DFT results

compound & system & method & remark & result \\
\hline
amorphous InGaZnO4 with a low mass density of 4.75 g cm⁻³ & O atom (bonded to 2 In and 1 Ga; 3.99 Å from the defect) at an O vacancy holding two H (charge +2; as one H on metal and a hydroxyl; the missing O was bonded to 1 Ga and 2 Zn; nearest metals Ga at 1.8 Å, Zn at 2.5 Å, Zn at 2.8 Å, In at 3.1 Å and Ga at 3.7 Å) & LAK on r2SCAN geometries & such values missed their lab check; a learned potential made the glass & C_Q (e²qQ/h) of ¹⁷O 4.08 MHz \\
non-crystalline In–Ga–Zn oxide with [In]:[Ga]:[Zn] = 2:2:1 & In atom (bonded to 6 O at 2.10 to 2.36 Å), defect-free, quenched sample 5 & HSE06 on r2SCAN geometries & such values missed their lab check, which had only other elements; a learned potential made the glass & QCC C_Q for In-115 113 MHz \\